Calculated properties

compound & system & functional & result \\
\hline
otherwise hydrogen-covered 4H-SiC(112̄0) & reaction PH3(g) → PH2* + H* (dissociative adsorption; PH2 goes to the Si atom and H to the C atom) at two bonded surface atoms (bare Si and bare C), 1.07 nm² simulation cell & r2SCAN+rVV10 & d(P–Si) at the TS (bond formed) 2.33 Å; d(H–C) at the TS (bond formed) 1.85 Å; transition-state interatomic distance of the P–H bond broken in the reaction 1.55 Å; lower bound on the size of the imaginary frequency along the reaction coordinate at the TS 999 1/cm \\
clean Si(001)-2×1 having a lone germanium atom in the subsurface position just under the site & reaction PH3(g) → PH2* + H* (dissociative adsorption) at the two atoms of one dimer (bare Si and bare Si), 2.36 nm² simulation cell & r2SCAN+rVV10 & d(P–Si) at the TS (bond formed) 2.28 Å; d(H–Si) at the TS (bond formed) 2.04 Å; transition-state interatomic distance of the P–H bond broken in the reaction 1.58 Å; lower bound on the size of the imaginary frequency along the reaction coordinate at the TS 914 1/cm \\
H-covered Si(001)-2×1, strained by +3.0% in its plane & reaction PH3(g) + H* → PH2* + H2(g) (exchange with a surface group; the two bonds swap partners) at a surface Si atom, 2.51 nm² simulation cell & r2SCAN+rVV10 & d(P–Si) at the TS (bond formed) 2.33 Å; R(H-H) in the transition-state geometry, new bond 1.28 Å; transition-state interatomic distance of the P–H bond broken in the reaction 1.53 Å; transition-state interatomic distance of the Si–H bond broken in the reaction 1.81 Å; lower bound on the size of the imaginary frequency along the reaction coordinate at the TS 1370 1/cm \\
clean Si(001)-2×1, with one Ga atom in the nearest like top site that isn't bonded to the site & reaction PH3(g) → PH2* + H* (dissociative adsorption) at the two atoms of one dimer (bare Si and bare Si), 2.36 nm² cell & r2SCAN+rVV10 & d(P–Si) at the TS (bond formed) 2.28 Å; d(H–Si) at the TS (bond formed) 2.08 Å; transition-state interatomic distance of the P–H bond broken in the reaction 1.56 Å; lower bound on the size of the imaginary frequency along the reaction coordinate at the TS 893 1/cm \\